| formula | space group | case | functional | remark | result | experimental value |
|---|---|---|---|---|---|---|
| Mo1 S4 Ti1 | P-6m2 | - | GFN1-xTB (tight binding) | doubtful: it relaxed to a cell whose proportions differ from the given one's by over 8% | Voigt–Reuss–Hill shear modulus 18.41 GPa; aggregate Young's modulus Y (VRH) 49.62 GPa; elastic constant C11 138.8 GPa; elastic constant C12 49.63 GPa; elastic constant C13 15.20 GPa | - |
| ordered Ga0.5Al0.5As0.5Sb0.5 | P3m1 | - | r2SCAN | without LO-TO splitting | highest phonon wavenumber at q = 0 (without LO–TO splitting) 325 cm⁻¹ | - |
| C1 N2 Nb3 | C2/m | under uniaxial strain of +2.4% in the [001] direction | r2SCAN | - | volume 11 Å³/atom | - |
| B1 HfC | - | -0.5% (110) biaxial strain | MS2 | - | DOS within ~0.2 eV of EF 0.133 states/eV per atom | - |
| ordered Ba0.5Sr0.5Hf0.5Ti0.5O3 | Pmmm | [001] axis strained by +1.5%, remaining dimensions unchanged | PBE | doubtful: the result may have an error that comes from the set-up or the analysis | average electron effective mass 0.69 m0 | - |
| Mo2 P4 Ta1 V1 | Pmm2 | - | PET-OMat-S (machine-learned potential) | - | ΔHf -0.8 eV/atom | - |
| Cd1 S1 | P6_3mc | - | HSE06@PBE | - | calculated Eg 2.0 eV | Cd1 S1 (zincblende, F-43m): band gap = 2.53 eV (300 K, direct) |
| Al3 As1 P2 | Imm2 | - | PBE | - | vL (polycrystal) 7.048 km s⁻¹; polycrystalline transverse sound velocity 4.072 km s⁻¹; ΘD (elastic) 482.0 K | - |
| Cl1 Cu1 Mg1 P1 | P4/mmm | - | PET-OMat-S (machine-learned potential) | - | ΔHf -0.4 eV/atom | - |
| Al2 O6 Pb1 Zr1 | I-42m | - | SevenNet-l3i5 (machine-learned potential) | - | lowest Γ-point phonon frequency excluding acoustic modes (imaginary reported as negative) -209.5 cm⁻¹ | - |
| Ti2TaMoAl12 | P4/mmm | - | PBEsol | - | volume 15 Å³/atom | - |
| O6 Re1 W1 | P4/mmm | at 10 gigapascals | PBE | - | lattice parameter a 3.764 angstrom; c-axis length 7.532 angstrom; mass per unit volume 7.250 g/cm³; average nearest-neighbor distance 1.875 angstrom; d_min(W–first shell) 1.882 angstrom; longest center-to-vertex distance in the W coordination polyhedron 1.902 angstrom | - |
| Mg3CdZn2O6 | P3m1 | +1% biaxial strain in the (0001) plane | PBE | - | energy relative to the unstrained structure 1.244 meV/atom; mean in-plane stress (negative in compression) 1.629 GPa | - |
| Au4CuIn2Sn | Pmm2 | - | PBEsol | - | volume 19 Å³/atom | - |
| ordered Hg0.5Zn0.5Se | P3m1 | at 0.5 gigapascals | r2SCAN0 | - | calculated Eg 1.2 eV | - |
| ordered Si0.5Sn0.5 | Pm-3m | - | r2SCAN+rVV10 | - | ⟨vF⟩ 14.25 10⁵ m/s; energy per atom referenced to the Cm structure 494.0 meV/atom | - |
| Sr2HfZrO6 | P4/m | - | r2SCAN | - | calculated Eg 4.1 eV | - |
| B1 NaBr | - | +2.4% biaxial (001) strain at constant perpendicular cell length | r2SCAN+rVV10 | - | energy relative to the unstrained structure 3.993 meV/atom; mean in-plane stress (negative in compression) 1.275 GPa | - |
| Cu6S5Te | P3m1 | - | PET-OMat-S (machine-learned potential) | without LO-TO splitting | highest phonon wavenumber at q = 0 (without LO–TO splitting) 323 cm⁻¹ | - |
| Cd1 Fe1 S1 Te1 | Pmmm | - | PBE | - | DOS within ~0.4 eV of EF 0.907 states/eV per atom; maximum local spin moment 3.010 μ_B | - |
| Mg5 S6 Zn1 | C2/m | under uniaxial strain of +1% in the [100] direction | PBEsol | - | volume 17 Å³/atom | - |
| Co5 Fe7 Ni2 | P2/m | +1% (001) biaxial strain | PBEsol | - | lattice parameter a 6.435 angstrom; unit cell dimension b 2.825 angstrom; c-axis length 8.551 angstrom; mass per unit volume 8.616 g/cm³; average nearest-neighbor distance 2.414 angstrom; d_min(Co–first shell) 2.387 angstrom | - |
| Ir1 Ni1 | Cmmm | - | r2SCAN | - | DOS within ~0.2 eV of EF 1.593 states/eV per atom; ⟨vF⟩ 3.244 10⁵ m/s | - |
| ZnCNi3 | Pm-3m | - | LDA | without LO-TO splitting | highest phonon wavenumber at q = 0 (without LO–TO splitting) 661 cm⁻¹ | - |
| Bi1 Na1 O3 | R3c | R3c symmetry prior to optimization | SevenNet-0 (machine-learned potential) | - | lowest Γ-point phonon frequency excluding acoustic modes (imaginary reported as negative) 134.0 cm⁻¹ | - |
| rock salt SrTe | - | - | PBEsol | - | volume 36 Å³/atom | - |
| GaAl2As2P | Cm | - | r2SCAN+D3(BJ) | doubtful | average electron effective mass 0.33 m0 | - |
| rock salt PbTe | - | under uniaxial strain of +1.2% in the [001] direction | PBE | - | lowest Γ-point phonon frequency excluding acoustic modes (imaginary reported as negative) 19.81 cm⁻¹ | - |
| tetragonal rutile SnO2 | - | - | PBE | - | calculated smallest valence-to-conduction band gap at the same k-point 0.631 eV | band gap = 3.5 eV (approximate) |
| Al1 In2 N3 | Imm2 | under uniaxial strain of -3.6% in the [001] direction | SevenNet-l3i5+D3(BJ) (machine-learned potential) | - | volume 14 Å³/atom | - |
| NiCu2Al | Cmmm | +3% biaxial strain in the (010) plane | PBE | - | longest center-to-vertex distance in the Al coordination polyhedron 2.797 angstrom; strain perpendicular to the (010) plane -5.540 % | - |
| Nb2 Re1 W1 Zr2 | C2/m | - | PBEsol | - | DOS within ~0.2 eV of EF 0.626 states/eV per atom; Voigt–Reuss–Hill shear modulus 70.14 GPa; aggregate Young's modulus Y (VRH) 187.9 GPa | - |